| Crystal | Case | Method | Remark | Result |
|---|---|---|---|---|
| hydroxylated monoclinic HfO2(-111), with 2.3 terminal OH and 2.3 bridging OH per nm² | C atom (bonded to H and 2 C; one of 2 alike) of intact adsorbed pyrrole, coverage 0.76 per nm² | HSE06 ΔSCF on r2SCAN+rVV10 geometries | its lab check passed, but had no case like this | carbon 1s ionisation energy referred to the adsorbate-free surface's vacuum level after calibration against a single measured line 289.40 eV |
| O-covered Mo(110) (0.50 ML, threefold sites, 2×1) | C atom (bonded to H and 2 C; one of 5 alike) of intact adsorbed PhSH, coverage 0.89 per nm² | r2SCAN ΔSCF on r2SCAN+rVV10 geometries | its lab check passed, but had no case like this | C 1s core-level binding energy relative to EF (calibrated against one experimental peak) 284.44 eV |